With r2SCAN ΔSCF on r2SCAN+rVV10 geometries, we obtain for a Sn atom (in Br3Sn; bonded to 3 Br, and to 2 O of the surface) of the adsorbed product of the step O-H* + SnBr4 → O-SnBr3* + HBr on (0001) face of wurtzite-structure ZnO after hydroxylation, carrying 5.6 OH bridges per nm² (adsorbate coverage of 0.92 per nm²) (remark: not checked against measurements; the slab has an unscreened polarization field; the product may have lower forms; less sure, as electrons probably drifted into a level that the hole pulls down) a core-level Sn 3d5/2 binding-energy shift (relative to Sn bonded to 4 Br in gaseous SnBr4) of -4.31 eV and a final-state (screening) part of the Sn 3d5/2 shift (relative to Sn bonded to 4 Br in gaseous SnBr4) of -1.18 eV.

With RPBE//rev-vdW-DF2, we obtain for SiHI3* → SiHI2* + I* on δ-Ni2Si(100) (b < a < c), Ni-terminated, 15.3 Si nm⁻² precoverage (periodic surface cell of 1.05 square nanometres) (remark: the reactant is unbound in this method, so this means little) an activation barrier from the adsorbed reactant of 0.28 eV.

With r2SCAN on HSE06 geometries, we obtain for the titanium–phosphorus complex (Ti(Hf)–P(Si)) in HfSiO4 (I41/amd) (charge -2, spin 1/2, about C1 symmetry, nucleus: Ti with 7 O at 2.05 to 2.55 Å, part of the defect and with the most spin) a net spin on the atom (in its Voronoi cell) of 0.921 electrons.

Calculations on an O vacancy near the interface of SiO2 on Si-strained Si0.75Ge0.25(110) (0.7 Å from interface 1 in a-SiO2, coordinated by 2 Si) with HSE06 (remark: one site in one model; shallow levels aren't counted) yield a stable charge across the gap of Si0.75Ge0.25 of 0.00 e.

With transition-state theory on HSE06-D3(BJ)//r2SCAN+rVV10, we obtain for the etch step (*Ge)2(*GeI)GeI + HF(g) → (*Ge)2(*GeI)GeF + HI(g) (HF replacing I) on Ge(100)-(2×1):I with one I on each dimer atom (in-plane supercell area: 1.28 nm2) (remark: r2SCAN+rVV10 missed its lab check on barriers) a log10 of the rate of crossing the barrier in s⁻¹ (from the gas at 1 Torr, per free site, 25 °C) of -16.6, a log10 of the rate of crossing the barrier in s⁻¹ (from the gas at 1 Torr, per free site, 250 °C) of -8.2, a log10 of the rate of crossing the barrier in s⁻¹ (from the gas at 1 Torr, per free site, 600 °C) of -3.6, a log10 of the rate constant of crossing the barrier in s⁻¹ (from the adsorbed state, 25 °C) of -10.7 and a log10 of the rate constant of crossing the barrier in s⁻¹ (from the adsorbed state, 250 °C) of -1.2.

With optB86b-vdW, we obtain for a bilayer of GaSe-type GaInS2 (S-In-Ga-S from the bottom) on HfSe2 sliding from AbC AbbA to AbC BccB stacking (atomic planes listed from the bottom, A/B/C for anions, layers strained to share one in-plane unit cell) (remark: not checked against measurements; sensitive to the choice of valence shells) an interlayer binding energy (in AbC AbbA stacking) of 20.90 meV/Å², a sliding barrier (out of AbC AbbA stacking) of 22.82 meV per unit cell, a sliding barrier per area (out of AbC AbbA stacking) of 1.898 meV/Å², a sliding barrier (out of AbC BccB stacking) of 7.67 meV per unit cell and a peak interlayer shear stress (out of AbC AbbA stacking) of 397 MPa.

Calculations on beryllium diffusion by exchange with a vacancy in TaN (P-6m2) (substitutional on the N site, paired with V_N) with PBEsol on r2SCAN geometries (remark: not checked against measurements; may not be converged with the cell's size) yield a solute-vacancy binding energy (positive if they attract) of 0.72 eV.

With rev-vdW-DF2, we obtain for an isolated Ir adatom on monolayer-H-covered diamond(111), one H bonded to each top C atom (remark: the same calculation in r2SCAN+rVV10 missed its lab check on metal adatoms; it has partly or wholly broken a bond of the surface) an adsorption energy from the free atom (negative if bound) of -2.437 eV.

Calculations on Fe on Y's site in cubic Y2O3 (Ia-3) (in its lowest form at each charge) with r2SCAN (remark: the supercell may bias an open shell's anisotropy; not checked against measurements) yield a slope of the formation energy with tensile biaxial strain in the (001) plane (charge +1, Fermi level at the valence band top, minimum over orientations) of 92 meV/%, a slope of the formation energy with tensile biaxial strain in the (001) plane (charge +1, Fermi level at the valence band top, maximum over orientations) of 166 meV/%, a slope of the formation energy with tensile strain under uniaxial stress along [110] (charge +1, Fermi level at the valence band top, minimum over orientations) of 19 meV/% and a slope of the formation energy with tensile strain under uniaxial stress along [110] (charge +1, Fermi level at the valence band top, maximum over orientations) of 114 meV/%.

Calculations on a substitutional sodium impurity at the barium site (Na(Ba)) in rhombohedral BaTiO3 (under the most favourable growth conditions for the dopant, Δμ_Na = -2.38 eV and Δμ_Ba = -5.73 eV relative to the elemental phases) with r2SCAN with HSE06 band edges (remark: not checked against measurements) yield a formation energy with Fermi level at valence band top (charge +1) of 1.17 eV, a formation energy with Fermi level at valence band top (charge -1) of 2.46 eV and a formation energy with Fermi level in mid gap of 0.49 eV.

With r2SCAN molecular dynamics, we obtain for the recoil ejection of H from the surface of initially bare Mo(110), then modified (added H: 10.7 per nm²) (kick along the outward normal to the H atom, which has 3 H-Mo bonds to the surface and is outermost, 0.84 nm² cell at 0 K, one trajectory after a recoil of 3.305 eV) a greatest force pulling the H back of 2.05 eV/Å, a rise of the H at the greatest force of 0.98 Å, an angle of its flight from the normal (as the H comes clear) of 22 degrees, a kinetic energy of its lateral motion (as the H comes clear) of 0.02 eV, a kinetic energy of the slab (as the H comes clear) of 0.02 eV and a largest displacement in the slab (as the H comes clear) of 0.04 Å.

Calculations on the reaction Si2H6(g) → SiH3* + SiH3* (dissociative adsorption; SiH3 goes to the In atom and SiH3 to the As atom) at two bonded surface atoms (bare In and bare As) on InAs(110) surface without adsorbates (1.57 nm² simulation cell) with HSE06-D3(BJ)//r2SCAN+rVV10 (remark: not checked against measurements) yield an adsorption energy before reaction (negative if bound) of -0.77 eV and a reaction energy (from the separated reactants to the product) of -1.19 eV.

Calculations on an O atom (bonded to 1 In, 1 Ga and 2 Zn; 3.10 Å from the defect) at an O vacancy holding one H (charge -1; as H on metal; the missing O was bonded to 2 In, 1 Ga and 1 Zn; nearest metals In at 1.8 Å, Zn at 1.9 Å, Ga at 2.3 Å, In at 2.6 Å and Zn at 3.0 Å) in amorphous InGaZnO4 with r2SCAN (remark: not checked against measurements; a learned potential made the glass; it may ionize in a larger cell; metals trap two of the electrons, and in HSE06 such forms are almost never as stable as charge +1; without the cell's charged background, about 0.2 eV higher per unit of positive charge; with the core hole its sign may differ) yield an initial-state O 1s binding-energy shift (relative to its element's mean in the defect-free film) of 0.00 eV and an initial-state O 1s binding-energy shift (relative to the same atom without the defect) of -0.01 eV.

Calculations on the band of the Mo-N stretch of N bonded to two C and Mo (3 modes per cell) at the reacting site after the step O-H* + Mo(NMe2)4 → O-Mo(NMe2)3* + HNMe2 on α-cristobalite SiO2(101) with a single-silanol density of 4.9 nm⁻² (slab model with a cell area of 1.6 nm²) with r2SCAN+rVV10 (remark: the product may have lower forms) yield a mean length of the stretching bonds of 1.935 Å and a Cartesian force constant between the bond's two atoms (along the bond) of 18.3 eV/Å².

Calculations on substitutional Be on the Hf site in amorphous Hf41Si11N48 (site average) with r2SCAN (remark: a learned potential made the glass) yield a magnetic moment of Be of 0 μB and a distance from Be to its nearest atom of 1.65 Å.

With r2SCAN+rVV10, we obtain for N/β-Si3N4(10-10) (4.5 NH2 nm⁻², 4.5 NH nm⁻²) (0.76 adsorbates per nm²) (remark: at best metastable, as a reacted form is lower in r2SCAN+rVV10; a bond of the surface opens) a deformation energy of the surface of 3.29 eV, an interaction energy of the deformed adsorbate and surface of -4.80 eV, a nonlocal dispersion term of the adsorption energy of -0.09 eV, a zero-point energy change on adsorption of 0.11 eV and a highest harmonic wavenumber of the adsorbate of 1209 cm-1.